Calculated properties

## La₄Pd₃Zn (Pmm2)
r²SCAN results
nearest neighbours (Pd–Zn): 2.84 Å
nearest neighbours (La–Pd): 3.03 Å
nearest neighbours (Pd–Pd): 3.03 Å

## Zr3Fe2Co (P4/mmm)
r²SCAN results
reflectance (450 nm): 49 %
reflectance (550 nm): 52 %
reflectance (633 nm): 53 %
reflectance (650 nm): 52 %

## BaVMo₂O₈ (P-3m1)
r2SCAN+U results
net magnetic moment: 0.2 μB per atom

## Pt₃P₂S₈ (P-3m1)
r2SCAN+rVV10 results
mean electron effective mass: 0.73 electron masses